Simulation summary

At the r2SCAN meta-GGA level, an In atom (bonded to 5 O and 1 H; to 5 O without the defect; 1.84 Å from the defect) at interstitial H (charge -1; as H on metal; nearest metals Zn at 1.7 Å, In at 1.8 Å, Ga at 3.0 Å, Zn at 3.0 Å and Ga at 3.5 Å) in amorphous phase of InGaZnO₄ (270 K/ps quench) (remark: not checked against measurements; a learned potential made the glass; usually not the lowest form at this charge; without the cell's charged background, about 0.2 eV higher per unit of positive charge; with the core hole its sign may differ) shows an In 1s BE shift (initial state only) vs. mean In BE of the defect-free film of 0.07 eV and a defect-induced initial-state shift in the In 1s binding energy of the same atom of -0.23 eV.